DFT results

## perovskite-phase SrZrO$_{3}$ with 2 scandium substituted for zirconium and 1 oxygen vacancy for every 8 formula units, lowest in energy of the configurations tested, no applied stress, space group Pm, referred to pseudocubic axes a ≤ b ≤ c
r2SCAN+rVV10 results
remark: not checked against measurements
a-axis length: 4.085 Å
b-axis lattice constant: 4.089 Å
cell length c: 4.096 Å
V/f.u.: 68.41 Å3
avg. ∠M–X–M (X = anion linking MX₆ octahedra): 156.4 deg
maximum angular distortion of the unit cell from 90°: 0.3 deg

## polar orthorhombic (Pca21) ZrO2 with C on 1.56% of the anion sites and compensating vacancies on 1.56% of the O sites, stress-free, Zr32CO62 cell
LDA results
remark: not checked against measurements
cell length a: 5.188 Å
b lattice parameter: 5.037 Å
c-axis length: 5.054 Å

## Al$_{0.75}$Sc$_{0.25}$N:O in the held-flat layered hexagonal structure, O on 6.25% of anion sites, compensating cation vacancies on 2.08% of cation sites, in-plane cell vectors of the wurtzite phase's (0001) plane scaled by -3% biaxial strain, one special quasi-random Al$_{35}$Sc$_{12}$N$_{45}$O$_{3}$ cell
r2SCAN+rVV10 results
remark: not checked against measurements
cell length a: 3.125 Å
c-axis length: 4.664 Å

## polar o-Hf$_{0.5}$Zr$_{0.5}$O$_{2}$ co-doped on the cation sublattice with Ge (6.25%) and Ce (6.25%), fully relaxed Hf$_{14}$Zr$_{14}$Ge$_{2}$Ce$_{2}$O$_{64}$ supercell, one special quasi-random structure
LDA results
remark: not checked against measurements
cell length a: 5.223 Å
b lattice parameter: 5.013 Å
c-axis length: 5.028 Å

## Ho-doped polar orthorhombic ZrO$_{2}$ (Pca2₁) with Ho on 12.5% of cation sites and charge-compensating vacancies on 3.12% of O sites, fully relaxed Zr$_{28}$Ho$_{4}$O$_{62}$ supercell, one special quasi-random structure
HSE06 results
remark: not checked against measurements; a more distorted form of the stress-free polar phase is lower
cell length a: 5.284 Å
b lattice parameter: 5.100 Å
c-axis length: 5.152 Å

## S-doped layered hexagonal ZnO, held flat, with S on 4.17% of anion sites, fully relaxed Zn$_{48}$O$_{46}$S$_{2}$ supercell
PBEsol results
remark: not checked against measurements
cell length a: 3.425 Å
c-axis length: 4.564 Å

## zb-ZnO:Si with Si on 4.17% of cation sites and compensating cation vacancies on 4.17%, fully relaxed Zn$_{44}$Si$_{2}$O$_{48}$ supercell, one special quasi-random structure
r2SCAN results
remark: not checked against measurements
cell length a: 4.539 Å

## superlattice of alternating rutile TiO$_{2}$ and ZrO$_{2}$ layers in the (101) orientation, 2/2 cation-layer sequence, stress-free, sp. gr. P21/c, ideal rutile axis convention
r2SCAN+rVV10 results
remark: not checked against measurements
a-axis length: 4.712 Å
b-axis lattice constant: 4.727 Å
cell length c: 3.111 Å
V/f.u.: 34.64 Å3
maximum angular distortion of the unit cell from 90°: 0.3 deg

## perovskite SrHfO$_{3}$ with 2 substitutional Gd_Sr and 1 V_Sr in 8 formula units, lowest in energy of the configurations tested, no applied stress, space group Pm, referred to pseudocubic axes a ≤ b ≤ c
r2SCAN+rVV10 results
remark: not checked against measurements
a-axis length: 4.021 Å
b-axis lattice constant: 4.044 Å
cell length c: 4.054 Å
V/f.u.: 65.91 Å3
avg. ∠M–X–M (X = anion linking MX₆ octahedra): 153.2 deg
maximum angular distortion of the unit cell from 90°: 0.9 deg

## La-substituted Zn$_{0.67}$Mg$_{0.33}$O in the rocksalt structure (cation-site occupancy: 4.17% La, 2.08% compensating vacancies), fully relaxed Zn$_{29}$Mg$_{16}$La$_{2}$O$_{48}$ supercell, one special quasi-random structure
PBEsol results
remark: not checked against measurements
cell length a: 4.302 Å

## B1 MgO with 2 of its Mg atoms replaced by Sc and 1 Mg site left vacant, in 16 formula units, lowest arrangement found, stress-free, space group Fmm2, pseudocubic axes a ≤ b ≤ c
r2SCAN+rVV10 results
remark: not checked against measurements
a-axis length: 4.216 Å
b-axis lattice constant: 4.216 Å
cell length c: 4.246 Å
V/f.u.: 18.86 Å3
maximum angular distortion of the unit cell from 90°: 0.1 deg

## AlN:O in the held-flat layered hexagonal structure, O on 6.25% of anion sites, compensating cation vacancies on 2.08% of cation sites, clamped to the wurtzite phase's (0001) plane at +2% biaxial strain, Al47N45O3 cell
r2SCAN results
remark: not checked against measurements
cell length a: 3.170 Å
c-axis length: 4.290 Å

## layered hexagonal (held flat) GaN with Zn on 16.7% of the cation sites and Hf on 16.7% of the cation sites, clamped to the wurtzite phase's (0001) plane at -2% biaxial strain, one quasi-random Ga32Zn8Hf8N48 cell
r2SCAN+rVV10 results
remark: not checked against measurements
cell length a: 3.193 Å
c-axis length: 5.252 Å

## (Li, Hf) co-doped layered hexagonal AlN with 12.5% Li and 25% Hf on the cation sites, layers held flat, fully relaxed Al$_{30}$Hf$_{12}$Li$_{6}$N$_{48}$ supercell, one special quasi-random structure
r2SCAN results
remark: not checked against measurements
cell length a: 3.450 Å
c-axis length: 4.279 Å

## Al-doped rutile TiO$_{2}$ with 2 Al replacing Ti and 1 O vacancy per 8 formula units, fully strained (001) epilayer on RuO$_{2}$, lowest-energy configuration sampled, SG Cm, axes as in ideal rutile, a ≤ b
r2SCAN+rVV10 results
remark: not checked against measurements; the film keeps a shear from its dopants' order
a-axis length: 4.467 Å
b-axis lattice constant: 4.467 Å
cell length c: 2.985 Å

## (001) superlattice composed of the perovskites CaTiO$_{3}$ and CaHfO$_{3}$, cation planes per layer: 1 and 1, stress: zero, space group: P21, axes: pseudocubic with a ≤ b
PBEsol results
remark: not checked against measurements
a-axis length: 3.896 Å
b-axis lattice constant: 3.907 Å
cell length c: 3.887 Å
V/f.u.: 59.14 Å3
avg. ∠M–X–M (X = anion linking MX₆ octahedra): 149.1 deg
maximum angular distortion of the unit cell from 90°: 1.7 deg

## zinc blende AlN with P on 4.17% of the anion sites, stress-free, Al48P2N46 cell
PBEsol results
remark: not checked against measurements
cell length a: 4.420 Å

## zinc blende AlN co-doped with 12.5% Be and 12.5% Hf on the cation sites, fully relaxed Al$_{36}$Be$_{6}$Hf$_{6}$N$_{48}$ supercell, one special quasi-random structure
r2SCAN results
remark: not checked against measurements
cell length a: 4.403 Å

## Na/In co-doped rocksalt ZnO with 8.33% Na and 8.33% In on the cation sites, fully relaxed Zn$_{40}$Na$_{4}$In$_{4}$O$_{48}$ supercell, one special quasi-random structure
LDA results
remark: not checked against measurements
cell length a: 4.267 Å

## wurtzite Zn$_{0.67}$Mg$_{0.33}$O doped with Ge (4.17% of cation sites), charge-compensated by cation vacancies (4.17% of cation sites), fully relaxed Zn$_{28}$Mg$_{16}$Ge$_{2}$O$_{48}$ supercell, one special quasi-random structure
r2SCAN results
remark: not checked against measurements
cell length a: 3.255 Å
c-axis length: 5.147 Å

## polar o-Hf$_{0.5}$Zr$_{0.5}$O$_{2}$ co-doped on the cation sublattice with Zn (3.12%) and W (3.12%), fully relaxed Hf$_{15}$Zr$_{15}$ZnWO$_{64}$ supercell, one special quasi-random structure
r2SCAN results
remark: not checked against measurements
cell length a: 5.266 Å
b lattice parameter: 5.043 Å
c-axis length: 5.075 Å

## polar o-HfO$_{2}$ co-doped on the cation sublattice with Ba (3.12%) and W (3.12%), fully relaxed Hf$_{30}$BaWO$_{64}$ supercell, one special quasi-random structure
r2SCAN+rVV10 results
remark: not checked against measurements
cell length a: 5.255 Å
b lattice parameter: 5.045 Å
c-axis length: 5.071 Å

## perovskite BaZrO3 with 1 Y for Zr and 1 Ta for Zr in 8 formula units, lowest arrangement found, stress-free, space group P4/m, pseudocubic axes a ≤ b ≤ c
LDA results
remark: not checked against measurements
a-axis length: 4.137 Å
b-axis lattice constant: 4.137 Å
cell length c: 4.177 Å
V/f.u.: 71.50 Å3
avg. ∠M–X–M (X = anion linking MX₆ octahedra): 170.9 deg

## anatase TiO$_{2}$:Pb,F (1 Pb replacing Ti, 2 F replacing O, 16-formula-unit cell), space group P$\bar{4}$m2, lowest-energy configuration sampled, fully relaxed at zero pressure, a ≤ b in the parent anatase frame
r2SCAN+rVV10 results
remark: not checked against measurements
a-axis length: 3.778 Å
b-axis lattice constant: 3.778 Å
cell length c: 10.045 Å
V/f.u.: 35.85 Å3